Simulation summary

At the r2SCAN meta-GGA level, Sr$_2$RhCu$_3$As$_4$ [P$\bar{4}$m2] shows a colour CIELAB (L*) of 72, a colour CIELAB (a*) of 7, a colour CIELAB (b*) of 11 and a colour CIELAB (C*) of 13.
At the r²SCAN+rVV10 level, LiC$_5$H$_3$O$_2$N$_4$·2H$_2$O [P1] shows an elastic constant (C11) of 36.7 GPa, an elastic constant (C12) of 37.7 GPa, an elastic constant (C13) of 18.0 GPa, an elastic constant (C22) of 52.9 GPa, an elastic constant (C23) of 25.8 GPa and an elastic constant (C33) of 91.2 GPa.
According to r²SCAN+U, Mn$_9$(PO$_4$)$_8$ [P$\bar{1}$] has a hole mass (along b) of 16 m_e.
According to r2SCAN meta-GGA, NbMnFeGa [F-43m] has a volume of 14.3 Å³ per atom.
At the r2SCAN meta-GGA level, La$_3$Cu$_2$In$_4$ [C2/m] shows a magnetisation of 0.032 T and a spin polarisation at Fermi level of 37 %.
At the r2SCAN meta-GGA level, MgTaPd2 [P4/mmm] shows a states at the Fermi level of 0.49 per eV per atom.
According to r2SCAN meta-GGA, PrOs$_2$Si$_2$ [I4/mmm] has a permittivity at 633 nm (ε1) of 2.9 and a permittivity at 633 nm (ε2) of 10.
According to r2SCAN meta-GGA, ZrFeAl$_3$ [Pnma] has a states at the Fermi level per eV per atom of its element (Zr 4d) of 0.76, a states at the Fermi level per eV per atom of its element (Fe 3d) of 0.67 and a states at the Fermi level per eV per atom of its element (Al 3p) of 0.14.
According to r2SCAN meta-GGA, ZrRh$_2$Al$_5$ [I4/mmm] has a mean Bader charge (Zr) of 0.92 e, a mean Bader charge (Rh) of -2.68 e and a mean Bader charge (Al) of 0.89 e.
At the r2SCAN meta-GGA level, Ac$_2$H$_4$Te [R$\bar{3}$m] shows a calculated least direct gap of 3.09 eV and a calculated band gap with spin-orbit coupling of 2.62 eV.
At the r2SCAN meta-GGA level, BaMgAu$_2$Ga [I$\bar{4}$m2] shows an interband ε2 (3 eV) of 9.0 and an interband ε2 (5 eV) of 6.0.
According to r²SCAN+rVV10 shifted to the HSE06 gap, C$_{32}$H$_{28}$N$_2$O$_6$S$_2$ [P$\bar{1}$] has a refractive index at 589 nm (at 35° from a) of 1.59, a refractive index at 589 nm (at 36° from b) of 1.95 and a refractive index at 589 nm (at 39° from c) of 2.23.
At the r²SCAN+rVV10 level, NiPtBi$_4$ [P2$_1$/c] shows a calculated band gap with spin-orbit coupling of 0.00 eV.
According to r2SCAN meta-GGA, the yttrium cobalt zinc boride YCo3ZnB [P6/mmm] has a states at the Fermi level per eV per atom of its element (Y 4d) of 0.37, a states at the Fermi level per eV per atom of its element (Co 3d) of 0.82, a states at the Fermi level per eV per atom of its element (Zn 3d) of 0.014 and a states at the Fermi level per eV per atom of its element (B 2p) of 0.22.
According to r²SCAN+rVV10, Y$_5$PSe$_5$ [C2/m] has a colour CIELAB (L*) of 44, a colour CIELAB (a*) of -8, a colour CIELAB (b*) of -13 and a colour CIELAB (C*) of 15.
At the r2SCAN meta-GGA level, Y$_2$HfO$_5$ [Pnma] shows a bulk over shear modulus of 1.97, a longitudinal sound speed of 5.86 km/s, a transverse sound speed of 3.22 km/s, a mean sound speed of 3.59 km/s, a Debye temperature of 442 K and a minimum lattice thermal conductivity of 1.2 W/(m K).